| Crystal | Case | Method | Remark | log k (base 10, k in s⁻¹) for the surface reaction from the adsorbed state at 250 °C |
|---|---|---|---|---|
| a-HfO₂ slab with 6.7 surface OH per nm² | reaction SiH3(nBu) → SiH2(nBu)* + H* (with one of the surface's OH pulled off it and onto the Si in the product's settled form, so that the unit has no bond to the surface; SiH3(nBu) = butylsilane), 1.19 nm² supercell, gas pressure 10 Pa | transition-state theory on HSE06-D3(BJ)//r2SCAN+rVV10 | r2SCAN+rVV10 missed its lab check on sticking probabilities; one patch of a glass that a learned potential made; with estimated vibrations | 1.8 |